Calculated properties

According to r2SCAN+rVV10, the etch step (*Ge)(*GeH)GeF2 + HCl(g) → (*GeH)GeClF2 + *GeH (HCl breaking the Ge-Ge back bond; once the site has reacted with 1 HF) on Ge(110) surface with each topmost Ge atom bonded to one H atom (periodic slab with a lateral area of 1.36 nm²) has a Ge–Cl distance of the newly created bond at the product geometry of 2.16 Å and a Ge–H distance of the newly created bond at the product geometry of 1.54 Å.